Calculated properties

formula & space group & functional & average volume per atom [Å³/atom] \\
\hline
TiNiSb2 & P-3m1 & PBEsol & 19 \\
LiBiSnTe3 & Imm2 & r2SCAN+rVV10 & 30 \\